r2SCAN meta-GGA predicts that InAuSb2 (No. 115) (keeping the InGaSb2 lattice) has a DOS near EF (about ±0.2 eV) of 0.518 states/eV per atom.